Simulation summary

bare Co(0001) vs. a-SiO2 (4.1 OH/nm²), initial uptake of MoCl5 after the inhibitor bis(dimethylamino)dimethylsilane (100 Pa; a layer with a one-molecule gap in each cell wherever it stays), precursor at 10 Pa / transition-state theory on rev-vdW-DF2//r²SCAN+rVV10 (no better than guessing on published processes) (remark: this method missed its lab check on sticking probabilities; first steps on ideal surfaces, not a film's selectivity; one patch of a glass that a learned potential made; the slab has a lower form; this approach missed its lab check on selectivity) / log10[uptake rate on Co(0001) / uptake rate on SiO2] at 250 °C: 6.9